r2SCAN run on non-crystalline Ga-Zn oxide with Ga and Zn in a 1:5 molar ratio (remark: a learned potential made the glass; sensitive to soft modes) finished: ionic part of the static dielectric constant = 7.6